{"formula": "am-InGaZnO4", "case": "O atom (bonded to 1 In and 2 Ga; 3.98 Å from the defect) at interstitial H (charge -1; as H on metal; nearest metals Ga at 1.7 Å, Zn at 1.7 Å, Ga at 3.0 Å, In at 3.3 Å and Ga at 3.4 Å)", "xc": "HSE06 on r2SCAN geometries", "remark": "such values missed their lab check; a learned potential made the glass; the structure isn't a minimum in HSE06; usually not the lowest form at this charge", "C_Q(¹⁷O) [MHz]": 4.70}
{"formula": "polar Pca2₁ Hf0.5Zr0.5O2 containing Lu on 12.5% of cation sites together with compensating O-site vacancies on 3.12% of O sites", "case": "fully relaxed, one Hf14Zr14Lu4O62 special quasirandom structure (SQS), single-domain, x_1 along the long axis and x_3 along P, with P referenced to fluorite", "xc": "HSE06", "remark": "not checked against measurements; functionals disagree widely", "33 component of the piezoelectric strain tensor d [pm/V]": -0.2, "effective piezoelectric coefficient d33,f of a clamped film along c [pm/V]": -0.77}
{"formula": "dimerized Si(100) (2×1) fully covered by OH/H pairs, one per dimer, with the OH groups in line along one side of the row", "case": "surface O atom (bonded to H and Si, and to Al of the adsorbate; donating an H bond to O; level with the adsorbate-free surface's top heavy atom) beside intact adsorbed AlMe3, adsorbate coverage of 0.85 per nm²", "xc": "HSE06 ΔSCF on r2SCAN+rVV10 geometries", "remark": "its lab check passed, but had no case like this; at best metastable, as a reacted form is lower", "E_B(O 1s) (adsorbate-free surface E_vac = 0, calibrated to one experimental line) [eV]": 537.32}
{"formula": "the gas-phase dissociative ionization e⁻ + CHFCl → CHCl⁺ + F + 2 e⁻", "xc": "ωB97M-V//ωB97X-D3(BJ)", "remark": "not checked against measurements", "thermochemical threshold E_th(0 K) [eV]": 13.95}
{"formula": "bare Ru(0001)", "case": "reaction MoO2Cl2 → MoO2Cl* + Cl* at a full inhibitor layer of butylphosphonic acid (bound by BuPO3H2 → PC4H10O3* + ½ H2; 5.7 per nm²), 1.57 nm² cell, gas at 10 Pa", "xc": "transition-state theory on rev-vdW-DF2//r2SCAN+rVV10", "remark": "not checked against measurements; an inhibitor lifts off the surface, over an unknown barrier; includes a rearrangement of the surface; the inhibitors move aside, over an unknown barrier; the reference layer relaxed to a lower form; the top may be a constrained point on the way into the layer; with estimated vibrations", "log10 of the rate constant of the reverse reaction in s⁻¹ at 400 °C": 12.1}
{"formula": "gas-phase dissociation Nb(OEt)2⁻ → Nb(OEt) + OEt⁻", "xc": "ωB97M-V//ωB97X-D3(BJ)", "remark": "not checked against measurements", "fragmentation energy at 0 K [eV]": 4.12}
{"formula": "4H-silicon carbide", "case": "W_{Si} defect, 4H polytype, charge 0, spin 1, on the quasi-cubic site of Si, about C3v symmetry, nucleus: C with 3 Si at 1.87 to 1.88 Å and 1 W at 2.07 Å, 2.07 Å from the atom with the most spin", "xc": "HSE06", "smallest-magnitude principal value of the ¹³C hyperfine tensor [MHz]": -15.2, "intermediate-magnitude principal value of the ¹³C hyperfine tensor [MHz]": -15.2, "largest-magnitude principal value of the ¹³C hyperfine tensor [MHz]": -16.0, "part of the ¹³C hyperfine constant a_iso due to core-electron spin polarization [MHz]": 0.86}
{"formula": "amorphous indium gallium zinc oxide with an atomic ratio of In:Ga:Zn = 4:2:3", "case": "O atom (bonded to 3 In and 1 Zn; to 2 In and 1 Zn without the defect; 2.94 Å from the defect) at an O vacancy holding one H (charge +1; as H on metal; the missing O was bonded to 3 In and 1 Zn; nearest metals In at 1.9 Å, Zn at 2.0 Å, In at 2.5 Å, In at 3.1 Å and Zn at 3.5 Å)", "xc": "LAK on r2SCAN geometries", "remark": "such values missed their lab check; a learned potential made the glass", "C_Q(¹⁷O) [MHz]": -2.30}
{"formula": "monoclinic ZrO2", "sg": "P21/c", "case": "C on O's site next to F on O's site, charge -1, on the O site with 4 Zr at 2.15 to 2.27 Å and the O site with 3 Zr at 2.05 to 2.16 Å, atom: F with 3 Zr at 2.11 to 2.35 Å, 3 O at 2.56 to 2.71 Å and 1 C at 2.61 Å, part of the defect", "xc": "r2SCAN", "ground-state Bader charge of F [e]": -0.81}
{"formula": "clean Cu(111)", "case": "P atom (bonded to 3 C, and to Cu of the surface) of intact adsorbed PMe3, adsorbate coverage of 1.14 per nm²", "xc": "RPBE ΔSCF on r2SCAN+rVV10 geometries", "remark": "its lab check passed, but had no case like this", "Fermi-referenced P 2p3/2 XPS binding energy calibrated to a single measured peak [eV]": 130.92}
{"formula": "fluorinated monoclinic HfO2(-111), with 18.3 F per nm²", "case": "ligand transfer F* + HCOOH → HCOO* + HF, which hands HCOO to a top Hf atom (originally bonded to 5 F and 3 O), 1.31 nm² cell", "xc": "r2SCAN+rVV10", "remark": "the saddle may be that of another motion; the starting site has a lower form; the surface is metastable, as it has a lower form", "change in zero-point energy from the adsorbed state to the transition state [eV]": -0.07, "ΔZPE‡ (separated reactants → TS) [eV]": 0.00}
{"formula": "non-crystalline Si3N4 with 4.3 surface NH2 and 4.3 surface NH per square nanometer", "case": "reaction Ru(C6H6)(chd) → Ru(C6H6)* + chd (Ru(C6H6)(chd) = (benzene)(1,3-cyclohexadiene)ruthenium) at a full inhibitor layer of acetylacetone (enol) (bound by Hacac + NH2* → C5H7O2* + NH3; 3.4 per nm²), cell footprint 1.16 nm²", "xc": "r2SCAN+rVV10", "remark": "not checked against measurements; a structure isn't fully relaxed; from a constrained structure, not a true saddle; its edge-sharing tetrahedra may be unusually reactive; one patch of a glass that a learned potential made; other bonds change too; the slab has a lower form", "saddle-point energy relative to the isolated reactants [eV]": 6.62, "surface reaction barrier starting from the adsorbed state [eV]": 7.24, "change in transition-state energy on inhibition, inhibited minus uninhibited, most favourable site on each surface [eV]": 4.80}